| Formula | System | Functional | Remark | Stretching force constant between Y and Ge (the nearest Ge among the neighbors of Y and of its starting site) [eV/Å²] | Stretching force constant between Y and Ge (the 2nd nearest Ge among the neighbors of Y and of its starting site) [eV/Å²] | Stretching force constant between Y and Ge (the 3rd to 4th nearest Ge among the neighbors of Y and of its starting site) [eV/Å²] |
|---|---|---|---|---|---|---|
| Ge | substitutional yttrium (Y$_{Ge}$), q = +1, Y displaced from the lattice site after relaxation | r²SCAN | rough, as an atom is too loosely held to be harmonic; sensitive to a small gap between the defect's levels | 7.2 | 5.4 | 5.1 |